Computed values

bixbyite In2O3 [Ia-3], Ag on In's site, charge -1, spin 1/2, on the In site with 6 O at a mean 2.19 Å, about C2 symmetry, nucleus: Ag with 6 O at 2.12 to 2.52 Å, part of the defect and with the most spin | HSE06 hybrid DFT (remark: transition-metal guests' couplings missed their lab check; the orbital term is left out, and may be large) | isotropic hyperfine coupling constant of ¹⁰⁷Ag: 127 MHz | ¹⁰⁷Ag dipolar hyperfine coupling T (A∥ = a_iso + 2T): 34.6 MHz